Compound	Functional	Remark	Result
a-(ZnO)0.362(SnO2)0.294(In2O3)0.13(WO3)0.215	r²SCAN with HSE06's shift	a learned potential made the glass	theoretical Tauc gap 3.44 eV; refractive index at 633 nm 2.039
a-Ga15Ge29As16S40 (at.%)	HSE06	a learned potential made the glass	theoretical gap without tail states 1.98 eV
amorphous Fe64Co15B14Ge7	r2SCAN	a learned potential made the glass	density 7.659 g/cm³; mean coordination 12.2; mean bond length 2.510 Å; formation energy 0.0376 eV/atom
a-(Ta2O5)0.504(Bi2O3)0.235(ZrO2)0.261	r²SCAN+rVV10	a learned potential made the glass	density 7.442 g/cm³; Young's modulus 75.4 GPa; mean coordination of the cations 5.69; mean bond length 2.078 Å; formation energy -2.76 eV/atom